- Mg2Sc2Ag3Zn in #115, neutral Ag on the Sc site, 32 atoms/cell: SG4 electronic DOS in a window of about ±0.4 eV centered on the Fermi energy 0.550 states/eV per atom
- Fe2Zr3Si4 in #12, Hf replacing Zr (13-fold site), 1 out of 9: HSE electronic DOS in a window of about ±0.4 eV centered on the Fermi energy 0.330 states/eV per atom
- fluorite-type PtAl2 in Fm-3m, Ti substituting for Pt, 1 in 8: DFT-LDA electronic DOS in a window of about ±0.4 eV centered on the Fermi energy 0.524 states/eV per atom
- AuAg2 in #70, Ga replacing Au, 1 out of 8: HISS electronic DOS in a window of about ±0.4 eV centered on the Fermi energy 0.227 states/eV per atom
- Mo2C in P-31m, P substituting for C (site 2 of 2), 1 in 9: r²SCAN electronic DOS in a window of about ±0.4 eV centered on the Fermi energy 0.645 states/eV per atom
- RuPd7 in #225, neutral O in an interstitial position, 32 atoms/cell: r²SCAN electronic DOS in a window of about ±0.4 eV centered on the Fermi energy 1.479 states/eV per atom
- La3IrPt2 in #12, Ni replacing Pt (site 1 of 2), 1 out of 12: GGA-PBEsol electronic DOS in a window of about ±0.4 eV centered on the Fermi energy 0.595 states/eV per atom
- Hf7TiRu2 in P1: GGA-PBEsol electronic DOS in a window of about ±0.4 eV centered on the Fermi energy 1.034 states/eV per atom, excess enthalpy over a mechanical mixture of I4/m Ti4Ru and I4/m Hf4Ru 11.29 meV per atom